LiF [#225], [110] tensile deformation with full transverse and shear relaxation by DFT (r2SCAN) (remark: past the first instability in r2SCAN) → transverse strain (along [001], at 30% tensile strain) -7.9 %, transverse strain (along [001], at 32.5% tensile strain) -8.3 %, transverse strain (along [001], at 35% tensile strain) -8.7 %
CH3CH2I(ads) → C2H5(ads) + I(ads) on Ru(0001) with 1.3 nm⁻² of preadsorbed 1,5-cyclooctadiene, 1.59 nm² cell, cod: 1,5-cyclooctadiene by harmonic transition-state theory on optB88-vdW//rev-vdW-DF2 (remark: the same calculation in rev-vdW-DF2 missed its lab check on clean surfaces' barriers; any barrier to entering the layer is left out; further bonds break past the saddle) → log10 of the reaction probability per collision from the gas (300 °C, if the layer doesn't block it) 0.0
clean Pd(111) surface, surface Pd atom (bonded to 9 Pd, and to In of the adsorbate; level with the adsorbate-free surface's top heavy atom; one of 3 alike) beside reacted InMe3 (split into CH3In (on Pd) and 2 × CH3 (on Pd)), areal coverage of 0.95 per square nanometer by r2SCAN on r2SCAN+rVV10 geometries (remark: other products may be lower) → Bader charge of Pd (ground state) -0.16 e, Bader charge of Pd (with the core hole, counting its charge) 0.06 e, range of the initial-state Pd 3d5/2 shifts over the like atoms (highest less lowest) 0.10 eV
NbP [#109], free-standing 1.09 nm thick (112) film, 10 atomic planes, asymmetric terminations, Nb-terminated upper surface with an ordered array of 3.4 F adatoms per nm², 300 K, current parallel to [1-10], site-projected within atomic spheres by DFT (r2SCAN) (remark: magnetic here, unlike the bulk, perhaps spuriously; functionals differ widely on its moments) → share of the ballistic conductance (layer 6 from the top, P) 0.7 %, share of the ballistic conductance (layer 7 from the top, Nb) 10.6 %, share of the ballistic conductance (layer 8 from the top, P) 0.7 %, share of the ballistic conductance (layer 9 from the top, Nb) 30.3 %, share of the ballistic conductance (layer 10 from the top, P) 1.8 %
H loss from Si2H6* to give SiH3SiH2* and H* on the Si-terminated (10-12) facet of TaSi2 already carrying 9.2 Cl adatoms per nm², cell cross-section 1.53 nm^2 by r2SCAN+rVV10//rev-vdW-DF2 (remark: the same calculation in rev-vdW-DF2 missed its lab check on clean surfaces' barriers; the layer has a lower arrangement that the search missed; the surface itself rearranges; counts from the reactant's rearranged layer; the top may be too high, as its layer is in a higher form than the reactant's; may include a further rebuilding of the surface; the layer is metastable; no saddle was found on the path) → energy of the proposed path's top relative to the gas-phase reactant 1.30 eV
NbC [Fm-3m], Re migration by the vacancy mechanism, on Nb's site, paired with a vacancy of Nb by PBEsol on r2SCAN geometries (remark: the same calculation in r2SCAN missed its lab check; the ideal crystal is unstable in this method) → activation energy of diffusion at a fixed vacancy concentration 4.47 eV
reduced-density amorphous InGaZnO4 (ρ = 4.75 g cm⁻³), O atom (bonded to 1 In and 3 Zn; to 1 Ga and 2 Zn without the defect; 2.66 Å from the defect) at an O vacancy holding two H (charge 0; as two H on metals; the missing O was bonded to 1 In and 3 Zn; nearest metals Zn at 1.8 Å, In at 1.9 Å, Zn at 2.0 Å, Zn at 3.2 Å and Zn at 3.2 Å) by HSE06 on r2SCAN geometries (remark: such values missed their lab check; a learned potential made the glass; includes a lasting rearrangement of the glass) → quadrupole coupling C_Q of ¹⁷O 2.73 MHz
third transition state (TS3) in the aqueous cleavage of the Si-Si bond of SiF3-SiH3, a cluster model of silicon, by NH2O⁻, 3 further explicit waters, etchant at 1 mol/L, associative path; at this point: Si-N breaks by B3LYP-D4/C-PCM → Si-Si distance (bond to the leaving group) 2.356 Å, magnitude of the imaginary frequency 68 cm-1